{"formula": "N occupying the oxygen site in a-InGaZnO4 cooled from the melt at 270 K/ps", "case": "E_F at CBM, vs. ½N2 and ½O2, original O-site coordination: 1 Zn (1.93 Å) + 2 In (2.06, 2.13 Å)", "xc": "HISS", "remark": "a learned potential made the glass; not checked against measurements, and a related check on crystals missed; one site in one model", "defect formation energy E^f[X^q] for q = -1 [eV]": 4.68}